We ran r2SCAN on O interstitial in amorphous In-Ga-Zn-O (In:Ga:Zn = 4:2:3) (at a site where it rests at charge 0 as a peroxide ion, with O bonded to Zn at 1.91 Å, In at 2.18 Å, and O bonded to In at 2.22 Å, In at 2.28 Å, In at 2.31 Å) (remark: a learned potential made the glass; not checked against measurements, and a related check on crystals missed; a single hole may be bound too weakly; one site in one model; a lower form of another sort isn't counted; the holes would rather be in the valence band) and found that its double acceptor level (-/2-) below Ec is 1.02 eV and its double acceptor level (-/2-) above Ev is -0.01 eV.